DFT results

reaction Mo(CH2CHCH2)Cp(CO)2* → MoCp(CO)2* + CH2CHCH2* on Mo(321) precovered with 1.8 (Cp) per nm², A = 1.67 nm²
functional: harmonic transition-state theory on rev-vdW-DF2
remark: this method missed its lab check on clean surfaces' barriers; the barrier may be far too high, as the path may not begin at the reactant's lowest pose; DFT didn't follow the whole path; may be too fast, as any rise to the separated fragments isn't counted
log10 of the reaction probability per collision from the gas (300 °C, if the layer doesn't block it): 0.0

elementary step CH3CH2I* → CH3CHI* + H* on I-covered Ir(111) with 4.8 preadsorbed I atoms per nm², A = 1.03 nm²
functional: harmonic transition-state theory on RPBE//rev-vdW-DF2
log10 of the reaction probability per collision from the gas (300 °C, if the layer doesn't block it): -21.6

reaction Rh(EtCp)(cod)* → Rh(cod)* + (EtCp)* on Rh(111) precovered with 10.2 H per nm², 1.57 nm² cell, cod: 1,5-cyclooctadiene
functional: harmonic transition-state theory on RPBE//rev-vdW-DF2
remark: the path may rise further; any barrier to entering the layer is left out; only an estimate, as no saddle converged; may be too fast, as any rise to the separated fragments isn't counted
log10 of the reaction probability per collision from the gas (300 °C, if the layer doesn't block it): -16.0

CH3CH(CH3)OH* → CH3CH(CH2)OH* + H* on Ru(0001) already carrying 2.9 × 10¹⁴ CH2CHCH2/cm², A = 1.02 nm²
functional: harmonic transition-state theory on rev-vdW-DF2
remark: this method missed its lab check on clean surfaces' barriers; any barrier to entering the layer is left out; may be too fast, as any rise to the separated fragments isn't counted
log10 of the reaction probability per collision from the gas (300 °C, if the layer doesn't block it): -5.1